First-principles data

* PtAgBr6 (C2/m): r2SCAN+D3(BJ) mean distance from the Pt site to its 6 nearest neighbours 2.490 Å
* Mo3PtS7Te (No. 6): r2SCAN+D3(BJ) mean distance from the Pt site to its 6 nearest neighbours 2.416 Å